Simulation summary

bcc niobium | DFT-PBEsol | elastic shear modulus: 28 GPa | E-modulus: 80 GPa; vs measured: shear modulus 37 GPa, Young's modulus 100 GPa (bcc, 293 K)
Ca₃La₃Pt₄ (Amm2, #38) | r2SCAN+rVV10 | elastic shear modulus: 21 GPa | E-modulus: 57 GPa